Calculated properties

At the r²SCAN+rVV10 level, a SnSSe (Se-Sn-S from the bottom) on HfSe2 bilayer sliding from AbC AbC to AbC BcA stacking (anion positions in capital letters, lowest plane first, strained to remove the lattice mismatch) (remark: not checked against measurements) shows an interlayer binding energy (in AbC AbC stacking) of 16.86 meV/Å², a sliding barrier (out of AbC AbC stacking) of 20.43 meV per unit cell, a sliding barrier per area (out of AbC AbC stacking) of 1.685 meV/Å², a sliding barrier (out of AbC BcA stacking) of 8.53 meV per unit cell and a peak interlayer shear stress (out of AbC AbC stacking) of 349 MPa.
At the optB86b-vdW level, a stack of α-In2Se3 (fourfold side down), α-In2Se3 (fourfold side up) and α-In2Se3 (fourfold side down) (bottom to top) in AbBcA BcAaB AbBcA stacking (stacking written from the bottom layer up, anion sites capitalized) (remark: not checked against measurements; sensitive to the choice of valence shells) shows an interlayer binding energy (per interface) of 19.60 meV/Å².